First-principles data

Within PET-OMAD-S (machine-learned potential), ZrSiGe<sub>2</sub> [P3m1] (remark: without LO-TO splitting) is found to have an ω<sub>max</sub>(Γ) of 348 1/cm.
ordered InP<sub>0.25</sub>As<sub>0.5</sub>Sb<sub>0.25</sub> [P3m1] was studied in MACE-MPA-0+D3(BJ) (machine-learned potential) (remark: without LO-TO splitting), where its ω<sub>max</sub>(Γ) equals 316 1/cm.
cubic perovskite strontium hafnate was studied in LAK, where its ν (Hill average) equals 0.248, its longitudinal sound speed in the polycrystalline material equals 6.567 km/s, its speed of sound (shear waves, polycrystal) equals 3.803 km/s and its θ<sub>D</sub>^el equals 520.6 K. Experiment gives SrHfO3 (orthorhombic perovskite, Pnma) a longitudinal speed of sound of 6118 m/s (ceramic, 298 K, 91% dense, ultrasonic pulse-echo), a transverse speed of sound of 3531 m/s (ceramic, 298 K, 91% dense, ultrasonic pulse-echo) and a Debye temperature of 490 K (ceramic, from elastic constants, 91% dense, ultrasonic pulse-echo).
Cu<sub>2</sub>In<sub>5</sub> [I4/mmm] (at 4 GPa) was studied in PBE, where its near-Fermi-level density of states (DOS, window half-width ≈ 0.2 eV) equals 0.411 states/eV per atom.
Within LDA, GaAl<sub>2</sub>B<sub>3</sub>P<sub>6</sub> [P3m1] (remark: doubtful: the gap is so narrow that the bands may be inverted) is found to have an orientationally averaged effective hole mass (harmonic average) of 0.360 mₑ.
Within r2SCAN, Mg<sub>2</sub>MnP<sub>2</sub>O<sub>8</sub> [P2<sub>1</sub>/c] is found to have a net spin moment of 0.0 Bohr magnetons per atom.
Within PBE+U, CaLaV<sub>2</sub>O<sub>6</sub> [P2<sub>1</sub>] is found to have a theoretical band gap on the k-point mesh, which may exceed the true gap (0 if below 0.1 eV) of 0.00 eV.
Ti<sub>3</sub>CuAl<sub>2</sub> [P2/m] (+2.25% shear strain between [001] and [010]) was studied in LDA, where its near-Fermi-level density of states (DOS, window half-width ≈ 0.4 eV) equals 0.925 states/eV per atom, its strain energy equals 1.547 meV atom⁻¹ and its shear stress equals 1.505 GPa.
ordered ZnS<sub>0.5</sub>Se<sub>0.5</sub> [P-4m2] (-1% biaxial strain in the (001) plane) was studied in PBE, where its minimum optical phonon frequency ω<sub>min</sub> at the Γ point (imaginary modes negative) equals 66.25 1/cm, its average high-frequency dielectric constant equals 6.601 and its isotropically averaged refractive index n(λ → ∞) equals 2.569.
Within PBEsol+D3(BJ), ordered AlP<sub>0.25</sub>As<sub>0.75</sub> [Pmm2] (-2.4% biaxial strain in the (001) plane) is found to have a strain energy of 9.213 meV atom⁻¹ and a mean in-plane stress (negative in compression) of -2.912 GPa.
Within PBE, SrVO<sub>3</sub> [Pm-3m] (on the lattice of SrMoO3) is found to have a net spin moment of 0.1 Bohr magnetons per atom.
Within PBEsol, L12 PtNi<sub>3</sub> [Pm-3m] (remark: without LO-TO splitting) is found to have an ω<sub>max</sub>(Γ) of 264 1/cm.
PbGeBiAs [R3m] was studied in rev-vdW-DF2, where its near-Fermi-level density of states (DOS, window half-width ≈ 0.2 eV) equals 0.366 states/eV per atom and its mean magnitude of the group velocity on the Fermi surface equals 9.507 10⁵ m/s.
Within PBEsol, Sn2AlTaO6 [P4/mmm] is found to have a cell volume per atom of 12 Å^3/atom.
Within HSE06, a freestanding sheet of arsenic trioxide is found to have a conduction band minimum below the vacuum level of 1.8 eV.
ordered Mo<sub>0.5</sub>W<sub>0.5</sub>N [P-6m2] (+2% biaxial strain in the (0001) plane) was studied in optB88-vdW, where its theoretical VBM–CBM gap equals 0.0 eV.
rhombohedral Mg₂AsBr [R3m, rhombohedral] was studied in PBE+D3(BJ), where its minimum optical phonon frequency ω<sub>min</sub> at the Γ point (imaginary modes negative) equals 46.51 1/cm.
SnPbO<sub>2</sub> [P4mm] (-4.5% biaxial strain in the (001) plane) was studied in LDA, where its minimum optical phonon frequency ω<sub>min</sub> at the Γ point (imaginary modes negative) equals 104.4 1/cm.
CuPt-ordered Ga<sub>0.5</sub>Al<sub>0.5</sub>As was studied in GFN1-xTB (tight binding), where its cell volume per atom equals 23 Å^3/atom.
Within LDA, cadmium chloride [R-3m] (+0.75% uniaxial strain along [1-100]) is found to have a minimum optical phonon frequency ω<sub>min</sub> at the Γ point (imaginary modes negative) of 143.4 1/cm.
Within PET-OMAD-S (machine-learned potential), PbSn4Se5 [I4/mmm] (+1.2% uniaxial strain along [100]) is found to have a cell volume per atom of 27 Å^3/atom.
ordered CsGeBr<sub>1.5</sub>I<sub>1.5</sub> [Cm] (-3.6% biaxial strain in the (001) plane) was studied in PBEsol, where its cell volume per atom equals 35 Å^3/atom.
Within PBEsol, ZnAlC [F-43m] (remark: without LO-TO splitting) is found to have an ω<sub>max</sub>(Γ) of 270 1/cm.
Within PBEsol, ordered Ge<sub>1.5</sub>Si<sub>1.5</sub>N<sub>4</sub> [Pm] (+0.8% biaxial strain in the (010) plane) is found to have a cell volume per atom of 12 Å^3/atom.
InAsS2 [P-6m2] was studied in r2SCAN, where its theoretical VBM–CBM gap equals 0.0 eV.
Within PBEsol, AgInSSe [R3m] is found to have a volumetric mass density of 6.806 g/cm3, a mean nearest-neighbour distance of 2.705 Å, a length of lattice vector a of 3.848 Å, a unit-cell edge length c of 19.05 Å and an average distance from the Ag site to its 6 nearest neighbors of 2.746 Å.
CoNi<sub>3</sub>Al<sub>4</sub> [R-3m] (+3% biaxial strain in the (0001) plane) was studied in CHGNet 0.3.0 (machine-learned potential), where its strain energy equals 16.91 meV atom⁻¹ and its mean in-plane stress (negative in compression) equals 7.585 GPa.
Within PBEsol+D3(BJ), 2H-aluminum phosphide is found to have a theoretical smallest direct gap of 2.331 eV. In the lab, AlP (F-43m) shows a smallest direct gap of 3.6 eV (298 K).
Within LDA, TiTaMo<sub>2</sub> [Pmmm] is found to have an enthalpy of formation of -0.1 eV atom⁻¹.
Within PBE, NbWO4 [Cmmm] (+0.8% uniaxial strain along [010]) is found to have a near-Fermi-level density of states (DOS, window half-width ≈ 0.2 eV) of 0.478 states/eV per atom.
MoRh3 [Pm-3m] (on the lattice of NbRh3) was studied in PBEsol, where its near-Fermi-level density of states (DOS, window half-width ≈ 0.2 eV) equals 0.964 states/eV per atom, its mean magnitude of the group velocity on the Fermi surface equals 3.786 10⁵ m/s, its VRH shear modulus G equals 154.3 GPa, its Young's modulus E in the Hill approximation equals 387.5 GPa, its elastic tensor component C<sub>11</sub> equals 426.1 GPa and its elastic tensor component C<sub>12</sub> equals 183.8 GPa.
Within r2SCAN, TaTiSi<sub>2</sub> [R-3m] (remark: doubtful: it includes the strain energy of another functional's geometry) is found to have an enthalpy of formation of -0.3 eV atom⁻¹.